| Crystal | Symmetry | Case | Functional | Remark | Result |
|---|---|---|---|---|---|
| ZrTiCl2F2 | P-3m1 | 2 + 2 superlattice | DFT-LDA | - | ρ 3.434 g/cm³; average distance from each atom to its closest neighbor 2.123 angstrom; a-axis lattice constant 4.158 angstrom; c 16.02 angstrom; average distance from Ti to its 2 nearest neighbors 1.954 angstrom; average distance from Zr to its 2 nearest neighbors 2.050 angstrom |
| FeTeS | Pmn2_1 | - | DFT (PBEsol) | - | a-axis lattice constant 3.615 angstrom; lattice parameter b 4.801 angstrom; c 5.783 angstrom; ρ 7.131 g/cm³; average distance from each atom to its closest neighbor 2.332 angstrom |
| ordered In0.5Ga0.5S | - | sheet, two layers, parallel, S over Ga | HSE06+D3(BJ) | doubtful | CBM depth below vacuum 3.9 eV |
| Fe2CoNiB4 | Pm | 2 + 2 superlattice | DFT-LDA | doubtful: it includes the strain energy of another functional's geometry | E_f -0.5 eV atom⁻¹ |
| Bi2Te2S | - | sheet | PBE+D3(BJ) | - | CBM depth below vacuum 4.4 eV |
| TiNbTa2Si8 | C222 | 2 + 2 superlattice | r2SCAN meta-GGA | - | E_f -0.5 eV atom⁻¹ |
| K2SnGeSb2 | P3m1 | 1 + 1 superlattice | DFT-LDA | doubtful: the gap is so narrow that the bands may be inverted | m_e* 0.49 mₑ |
| PdCo2Pt | C2/m | - | DFT (PBEsol) | - | density of states N(E) averaged over approximately E_F ± 0.4 eV 1.150 states/eV per atom; degree of spin polarisation around E_F -65.36 %; largest local spin magnetic moment μ_spin 1.860 Bohr magnetons |
| ZrWSn2Se4S4 | P2 | 2 + 2 superlattice | PET-OMat-S (machine-learned potential) | - | E_f -0.6 eV atom⁻¹ |
| VTiC2 | R-3m | - | DFT (PBE) | - | density of states N(E) averaged over approximately E_F ± 0.4 eV 0.406 states/eV per atom |
| LiTaO3 | R-3c | - | r2SCAN meta-GGA | doubtful | m_e* 0.65 mₑ |
| Cs2WBr3Cl3 | R3m | 1 + 1 superlattice | MACE-MPA-0 (machine-learned potential) | - | average volume per atom 36 A^3/atom |